First-principles data

At the PBE+D3(BJ) level, niobium tungsten molybdenum selenide (NbW<sub>2</sub>MoSe<sub>8</sub>) (space group No. 156) (-3.6% equibiaxial strain in (0001)) shows a lattice constant a of 3.195 Å, a lattice constant c of 25.79 Å, a density of 8.656 g/cm³, a mean distance to the nearest neighbour of 2.529 Å, a shortest distance from Mo to its first shell of neighbours of 2.513 Å and a longest distance from Mo to its first shell of neighbours of 2.513 Å. According to PBEsol, yttrium ruthenium silicide (YRu<sub>3</sub>Si<sub>2</sub>) (space group No. 191) (-1.5% equibiaxial strain in (11-20)) has a lattice constant a of 5.448 Å, a lattice constant c of 3.559 Å, a density of 8.021 g/cm³, a mean distance to the nearest neighbour of 2.501 Å, a shortest distance from Y to its first shell of neighbours of 3.113 Å and a longest distance from Y to its first shell of neighbours of 3.559 Å.